| Compound | Symmetry | Case | Theory | Remark | Result |
|---|---|---|---|---|---|
| gas-phase electron-impact dissociative ionization Ga(OH2) + e⁻ → Ga⁺ + H2O + 2e⁻ | - | - | ωB97M-V//ωB97X-D3(BJ) | not checked against measurements | thermochemical threshold at 0 K 6.09 eV |
| amorphous Ta2O5 with 4.7 OH per nm² | - | reaction O-H* + MoO2Cl2 → O-MoOCl2(OH)* at a full inhibitor layer of bis(dimethylamino)dimethylsilane (bound by SiMe2(NMe2)2 + H* → SiC4H12N* + C2H7N; 3.1 per nm²), less one molecule per cell,, 1.27 nm² cell | HSE06-D3(BJ)//r2SCAN+rVV10 | not checked against measurements; one patch of a glass that a learned potential made; other bonds change too; the slab has a lower form | transition-state energy relative to the separated reactants 0.08 eV; reaction barrier from the adsorbed state 0.64 eV; change in transition-state energy on inhibition, inhibited minus uninhibited, most favourable site on each surface 1.82 eV; ΔE_rxn (separated reactants → adsorbed products) -0.87 eV |
| BRuTa | Pmma, no. 51 | r²SCAN geometry, b < c < a setting | r2SCAN + Boltzmann transport with a constant mean free path | not checked against measurements | three-axis-averaged transverse orbital Δρ/ρ(0) at Bℓ = 100 T nm (ℓ the mean free path) 2.1 %; three-axis-averaged transverse orbital Δρ/ρ(0) at Bℓ = 1000 T nm (ℓ the mean free path) 57 %; longitudinal orbital magnetoresistance Δρ/ρ at Bℓ = 100 T nm, averaged over three axes 0.85 %; longitudinal orbital magnetoresistance Δρ/ρ at Bℓ = 1000 T nm, averaged over three axes 12 % |
| gas-phase NH3 activation by Pt(CH3)2(CO) through oxidative addition to yield PtH(CH3)2(NH2)(CO) | - | - | ωB97M-V//ωB97X-D3(BJ) | this method missed its lab check on activation energies | enthalpy of activation at 298 K (singlet pathway, from separated reactants) 95.6 kJ/mol |
| clean RuAl(110) | - | Si atom (bonded to C and 3 Cl) of intact adsorbed SiMeCl3, coverage = 1.00/nm2 | r2SCAN ΔSCF on r2SCAN+rVV10 geometries | not checked against measurements; at best metastable, as a reacted form is lower | core-level Si 2p3/2 binding-energy shift (relative to Si bonded to C and 3 Cl in gaseous SiMeCl3, after adding the adsorbate-free surface's work function) -1.43 eV; initial-state part of the Si 2p3/2 shift (relative to Si bonded to C and 3 Cl in gaseous SiMeCl3, after adding the adsorbate-free surface's work function) 0.98 eV; final-state (screening) part of the Si 2p3/2 shift (relative to Si bonded to C and 3 Cl in gaseous SiMeCl3, after adding the adsorbate-free surface's work function) -2.41 eV |
| the gas-phase reaction Mn(EtCp)2 + H2O → Mn(EtCp)(OH) + EtCpH | - | - | ωB97M-V//PBE0-D3(BJ) | not checked against measurements; a ground state's spin is unsure; the products need a change of spin; the barrier from the reactants' complex may be much higher | single-step enthalpy barrier at 298 K from separated reactants 155.2 kJ/mol; single-step Gibbs energy of the transition state relative to separated reactants at 298 K and 1 bar 197 kJ/mol; single-step Gibbs energy of the transition state relative to separated reactants at 500 K and 1 bar 226 kJ/mol; single-step Gibbs energy of the transition state relative to separated reactants at 700 K and 1 bar 256 kJ/mol |
| amorphous In-Zn mixed oxide with a molar In-to-Zn ratio of 1:3 | - | O atom (bonded to 3 In and 1 Zn; 2.76 Å from the defect) at an O vacancy (charge 0; the missing O was bonded to 2 In and 2 Zn; nearest metals In at 1.7 Å, Zn at 2.3 Å, In at 2.5 Å, Zn at 2.6 Å and Zn at 3.1 Å) | r²SCAN | not checked against measurements; a learned potential made the glass; it may ionize in a larger cell; includes a lasting rearrangement of the glass; with the core hole its sign may differ | initial-state O 1s core-level binding energy shift relative to the O average in the defect-free film 0.14 eV; O 1s binding energy shift in the initial-state approximation, relative to the same atom without the defect 0.12 eV |
| amorphous In-Ga-Zn oxide (In:Ga:Zn = 2:1:2) | - | In atom (bonded to 5 O; 2.86 Å from the defect) at interstitial H (charge -1; as a hydroxyl; nearest metals In at 2.6 Å, Zn at 2.7 Å, In at 2.7 Å, In at 2.7 Å and In at 2.8 Å) | r²SCAN | such values missed their lab check, which had only other elements; a learned potential made the glass; it may ionize in a larger cell; metals trap two of the electrons, and in HSE06 such forms are almost never as stable as charge +1; includes a lasting rearrangement of the glass | indium-115 quadrupolar coupling C_Q 303 MHz; asymmetry parameter η of the electric field gradient tensor 0.21 |
| Al(CH3)Br* dissociation to Al(CH3)* + Br* at the (110) surface of tungsten | - | - | rev-vdW-DF2 | - | Al-Br separation at the saddle point for the dissociating bond 3.46 Å; imaginary frequency of the transition state (magnitude, rigid slab) 56 1/cm; Bader charge on the adsorbate in the transition state (net) 0.17 e; zero-point energy correction to the forward activation energy -0.01 eV |
| thermal ALD of Ni2Si on Ni-terminated δ-Ni2Si(100) (axes b < a < c) from Ni(CH2CHCH2)2, then SiHCl3, then H2 | - | doses: 10 Pa for 2 s then 100 Pa for 10 s then 100 Pa for 10 s, with 5 s purges | a mean-field microkinetic model on r2SCAN+rVV10//rev-vdW-DF2 (worse than guessing on published processes) | this model missed its lab check; growth from the precursor alone may be false; the precursor already loosens a ligand as it lands; the model has no sink for the precursor's carbon, so any that stays limits growth; self-limited growth, off the film's composition | net Ni GPC at 100 °C 4.5 atoms/nm²; net Si GPC at 100 °C 0.16 atoms/nm² |
| gaseous GeEtCl3 | - | name: trichloro(ethyl)germane | binary-encounter-Bethe (BEB) theory on Hartree-Fock orbitals with an ωB97M-V threshold | not checked against measurements | total ionization cross section at an incident electron energy of 12 eV 0.112 Å²; total ionization cross section at an incident electron energy of 15 eV 1.49 Å²; total ionization cross section at an incident electron energy of 20 eV 5.53 Å²; total ionization cross section at an incident electron energy of 30 eV 11.3 Å²; total ionization cross section at an incident electron energy of 50 eV 16.0 Å²; total ionization cross section at an incident electron energy of 70 eV 16.9 Å² |
| amorphous gallium zinc oxide (2:1 Ga:Zn) with one O replaced by F | - | Q = +1, fluoride ion, CN = 2, r(Ga–F) = 1.92/1.94 Å | r²SCAN | a learned potential made the glass | highest harmonic frequency from a partial Hessian of the defect atoms only 427 1/cm; QTAIM charge of that F atom -0.78 e |
| 4H-CSi | - | Ga at the Si position next to a H interstitial defect (Ga_Si–H_i), 4H polytype, charge 0, C1 symmetry, atom: the defect's H, with 1 C and 1 Ga as neighbours | r²SCAN | - | ωE (stiffest axis, all other atoms clamped) 2865 1/cm; ν̃_E (intermediate-stiffness axis, all other atoms fixed) 1259 1/cm; Einstein-oscillator wavenumber ν̃_E for one atom vibrating along its axis of smallest force constant in an otherwise rigid lattice 605 1/cm |
| Mo | Im-3m | free-standing 2.9 nm thick (110) film, 13 atomic layers, with 7.1 H atoms/nm² adsorbed in an ordered layer on the top face, 300 K, current along [1-1-1], by projection on atomic spheres | r²SCAN | - | fraction of the ballistic conductance carried by layer 6 from the top 7.2 %; fraction of the ballistic conductance carried by layer 7 from the top 7.1 %; fraction of the ballistic conductance carried by layer 8 from the top 7.3 %; fraction of the ballistic conductance carried by layer 9 from the top 7.0 %; fraction of the ballistic conductance carried by layer 10 from the top 7.0 %; fraction of the ballistic conductance carried by layer 11 from the top 6.9 % |
| the reaction SiFI2* → SiFI* + I* on Si-terminated hexagonal MoSi2(10-11) | - | - | harmonic transition-state theory on RPBE//rev-vdW-DF2 | an adsorbate has partly split; the surface itself rearranges | log10 kf(200 °C) in s⁻¹ 10.2; log10 kf(300 °C) in s⁻¹ 10.6; log10 kf(400 °C) in s⁻¹ 10.9 |
| gas-phase reaction AsCl → As + Cl | - | - | ωB97M-V//PBE0-D3(BJ) | - | bond dissociation enthalpy (BDE) at 298 K 309.5 kJ/mol; ΔrG (298 K, 1 bar) 282 kJ/mol; ΔrG (500 K, 1 bar) 264 kJ/mol; ΔrG (700 K, 1 bar) 244 kJ/mol |